First-principles data

With r2SCAN on HSE06 geometries, we obtain for a gallium-on-germanium substitution (Ga_{Ge}) in rutile germanium dioxide in P4₂/mnm (charge 0, spin 1/2, about Cs symmetry, nucleus: Ge with 6 O at 1.83 to 2.00 Å, 2.0 Å from the atom with the most spin) (remark: the isotropic part lacks core polarization) an isotropic ⁷³Ge hyperfine coupling a of 5.99 MHz and an axial ⁷³Ge hyperfine coupling b (A∥ = a + 2b) of 0.17 MHz.

Calculations on substitutional cobalt (Co_{Ge}) in Ge (germanium) (at the measured lattice, charge -2, spin 3/2, about Td symmetry, nucleus: Ge with 4 Ge at 2.45 to 2.46 Å, 8.01 Å from the atom with the most spin, mean of 12 alike) with PBEsol on HSE06 geometries (remark: the isotropic part lacks core polarization) yield an isotropic ⁷³Ge hyperfine coupling a of -2.28 MHz and an axial ⁷³Ge hyperfine coupling b (A∥ = a + 2b) of -0.14 MHz.

Calculations on a mercury-on-silicon substitution (Hg_{Si}) in zinc-blende Si₀.₅Ge₀.₅ in F4̄3m (an ordered alloy, charge 0, spin 1, about C3v symmetry, nucleus: Ge with 3 Si at 2.37 Å and 1 Hg at 2.49 Å, 4.23 Å from the atom with the most spin) with r2SCAN on HSE06 geometries (remark: the ground state is unsure; the isotropic part lacks core polarization) yield an isotropic ⁷³Ge hyperfine coupling a of 4.80 MHz and an axial ⁷³Ge hyperfine coupling b (A∥ = a + 2b) of 0.52 MHz.

With HSE, we obtain for an oxygen–germanium defect pair (Oᵢ–Ge_{Y}) in C-type yttrium oxide (charge +2, spin 1/2, on the Y site with 6 O at a mean 2.28 Å, about C1 symmetry, nucleus: Ge with 5 O at 1.80 to 1.97 Å, part of the defect, 3.09 Å from the atom with the most spin) (remark: the isotropic part lacks core polarization) an isotropic ⁷³Ge hyperfine coupling a of 1.17 MHz and an axial ⁷³Ge hyperfine coupling b (A∥ = a + 2b) of -0.06 MHz.